DFT results

- Ba3SrNi2O8 (Amm2): PBEsol density of states N(E) averaged over approximately E_F ± 0.4 eV 0.937 states/eV per atom, spin polarization near the Fermi level -20.63 %, largest local magnetic moment (spin contribution) 0.250 Bohr magnetons, enthalpy of mixing ΔH_mix from the I4/mmm end members Ba2NiO4 and Sr2NiO4 6.792 meV per atom
- CrF6Nb (No. 123): vdW-DF2 density of states N(E) averaged over approximately E_F ± 0.4 eV 0.371 states/eV per atom, spin polarization near the Fermi level -34.04 %, largest local magnetic moment (spin contribution) 3.014 Bohr magnetons